Calculated properties

Compound  System  Method  Remark  Result
solid Ti(C10H21N3)(C5H5)2 (C10H21N3 has SMILES CC(C)N=C([N-]C(C)C)[N-]C(C)C)  molecular crystal, space group P21/c, 4 formula units per primitive cell  rev-vdW-DF2  the crystal's bond lengths may be wrong, to judge by measurements  mean Ti-N bond length 1.984 Å; mean Ti-C bond length 2.444 Å; shortest intermolecular H-H contact 2.12 Å; shortest intermolecular C-H contact 2.70 Å; shortest intermolecular C-C contact 3.50 Å
solid Ti(C5Me5)2(NH2)  molecular crystal, space group P21/c, 4 formula units per primitive cell  rev-vdW-DF2  -  mean Ti-N bond length 1.961 Å; mean Ti-C bond length 2.390 Å; shortest intermolecular C-H contact 2.68 Å; shortest intermolecular H-H contact 2.24 Å; shortest intermolecular N-H contact 2.84 Å